## 2H-CuInO₂ (space group P6₃/mmc), at 300 K
r2SCAN results
force from third-order IFCs as % of that from second-order IFCs at classical thermal displacements: 19
four-phonon percentage of the total scattering rate of heat-carrying phonons: 8
percentage contribution of tunneling to thermal conductivity: 1